DFT results

crystal; space group; case; functional; result
NbW2B6; R-3m; -; HSE06; density of states within about 0.2 eV of the Fermi level 0.246 states/eV per atom
Zr2MnIr2CuAl2; #115; P-4m2 order with 100% unlike pairs; PET-OMat-S (machine-learned potential); volume 15.5 Å³ per atom